[r2SCAN with a full core hole] low-density a-InGaZnO4 (ρ = 5.24 g/cm³), random O atom, defect-free (remark: such values missed their lab check; a learned potential made the glass): O K-edge absorption onset averaged over the 4 sites bonded to 1 Ga and 2 Zn (0.25 Mb threshold, 1 eV broadening, calibrated to the measured ZnO peak) = 532.20 eV, O K-edge absorption onset averaged over the 3 sites bonded to 2 In and 1 Ga (0.25 Mb threshold, 1 eV broadening, calibrated to the measured ZnO peak) = 531.84 eV, O K-edge absorption onset averaged over the 7 sites bonded to 2 In and 2 Zn (0.25 Mb threshold, 1 eV broadening, calibrated to the measured ZnO peak) = 531.87 eV, O K-edge absorption onset averaged over the 6 sites bonded to 1 In and 2 Ga (0.25 Mb threshold, 1 eV broadening, calibrated to the measured ZnO peak) = 532.26 eV, photon energy at which the O K-edge absorption cross-section rises to 0.25 Mb (mean of the 13 sites where the absorber is bonded to 1 In, 1 Ga and 1 Zn, 1 eV broadening, calibrated on the experimental ZnO peak) = 531.86 eV, photon energy at which the O K-edge absorption cross-section rises to 0.25 Mb (mean of the 3 sites where the absorber is bonded to 1 In, 1 Ga and 2 Zn, 1 eV broadening, calibrated on the experimental ZnO peak) = 532.15 eV